{"formula": "MoO3 (molybdic anhydride)", "case": "2D sheet, biaxial strain ε∥ = +2%", "xc": "HSE06@PBE", "IP [eV]": 9.71}
{"formula": "GaS4SbSn", "case": "2D sheet", "xc": "HSEsol", "remark": "doubtful", "IP [eV]": 5.41}